r²SCAN+rVV10 predicts that a surface O atom (bonded to Ir, and to Ti of the adsorbate; 0.7 Å above the adsorbate-free surface's top heavy atom) beside intact adsorbed Ti(OMe)4 on Ir(111) surface with a 1/4 ML (2×2) oxygen overlayer in fcc hollow sites (adsorbed at an areal density of 0.98/nm²) (remark: a bond of the surface opens) has an oxygen–iridium bond length of 2.00 Å and a length of the O-Ti bond to the adsorbed species of 1.76 Å.